Calculated properties

Si-O bond breaking by acid hydrolysis (H3O⁺, aqueous) in the Si(OSiH3)(OH)2-OSiH3 cluster model of SiO2, 4 further explicit waters, etchant at 1 mol/L, associative path by PBE0-D3(BJ)/SMD//B3LYP-D4 (remark: this method missed its lab check; probably too high, as the hydronium must stay beside the bond) -> maximum Gibbs energy rise from the reactants or any minimum to a later transition state at 25 °C 83.2 kJ mol⁻¹, common logarithm of the transition-state theory (TST) rate per bond per second in 1 molar etchant at 25 °C -1.8
the aqueous cleavage of the Si-N bond of Si(CH3)(NH2)2-NHSiH3 (a cluster model of SiCN) by OH⁻ with N(CH3)4⁺, 3 further explicit waters, etchant at 1 mol/L, its parts already together, an alternative to the lowest path found, associative path by r2SCAN-D4/SMD//B3LYP-D4 (remark: this method missed its lab check; ωB97M-V's Si-N barriers are far below those from measured etch rates) -> maximum Gibbs energy rise from the reactants or any minimum to a later transition state at 25 °C 77.9 kJ mol⁻¹
Si-C bond rupture in the SiF3-CH2OH model cluster by HF(aq), representing a pristine or plasma-processed low-k film, 3 further explicit waters, etchant at 1 mol/L, an alternative to the lowest path found, associative path by ωB97M-V/SMD//B3LYP-D4 (remark: this method missed its lab check) -> maximum Gibbs energy rise from the reactants or any minimum to a later transition state at 25 °C 128.6 kJ mol⁻¹
Si–N bond cleavage by aqueous OH⁻ in the silicon nitride cluster model SiF3-NHSiH3, 4 further explicit waters, etchant at 1 mol/L, associative path by r2SCAN-D4/SMD//B3LYP-D4 (remark: this method missed its lab check; ωB97M-V's Si-N barriers are far below those from measured etch rates) -> maximum Gibbs energy rise from the reactants or any minimum to a later transition state at 25 °C 45.5 kJ mol⁻¹, common logarithm of the transition-state theory (TST) rate per bond per second in 1 molar etchant at 25 °C 4.8
Ge–Si bond oxidation in Ge(OH)F2-SiH3 (SiGe model cluster) by aqueous HO2⁻, 3 further explicit waters, etchant at 1 mol/L, multistep oxidation by r2SCAN-D4/SMD//B3LYP-D4 (remark: this method missed its lab check; ωB97M-V's barriers for Ge and SiGe are far above those from measured etch rates) -> overall free-energy barrier ΔG‡ (25 °C, largest climb from the reactants or any earlier minimum, even an off-pathway one) 38.4 kJ mol⁻¹, common logarithm of the transition-state theory (TST) rate per bond per second in 1 molar etchant at 25 °C 6.1
F⁻-induced Si-Ge bond rupture with NH4⁺ present in the SiH2(GeH3)-GeH3 cluster model of SiGe in aqueous media, 3 further explicit waters, etchant at 1 mol/L, its parts already together, an alternative to the lowest path found, associative path by PBE0-D3(BJ)/SMD//B3LYP-D4 (remark: this method missed its lab check; rough, as a constrained structure stands in for a saddle; ωB97M-V's barriers for Ge and SiGe are far above those from measured etch rates) -> maximum Gibbs energy rise from the reactants or any minimum to a later transition state at 25 °C 105.0 kJ mol⁻¹
aq. H2O2 oxidation of Ga(OH)2(H2O)-AsH2 (Ga-As bond, GaAs cluster model), 2 further explicit waters, etchant at 1 mol/L, a second alternative to the lowest path found, multistep oxidation by r2SCAN-D4/SMD//B3LYP-D4 (remark: this method missed its lab check; the metal has fewer neighbors than in many solids, so may react far more easily than its film; the metal may hold too few waters; ωB97M-V's barriers on metals are below measured ones) -> maximum Gibbs energy rise from the reactants or any minimum to a later transition state at 25 °C 60.6 kJ mol⁻¹
Si–O bond cleavage by aqueous H2PO4⁻ in the low-k organosilicate cluster model Si(CH3)2(OH)-OSiH3, 3 further explicit waters, etchant at 1 mol/L, associative path by r2SCAN-D4/SMD//B3LYP-D4 (remark: this method missed its lab check) -> maximum Gibbs energy rise from the reactants or any minimum to a later transition state at 25 °C 90.6 kJ mol⁻¹, common logarithm of the transition-state theory (TST) rate per bond per second in 1 molar etchant at 25 °C -3.1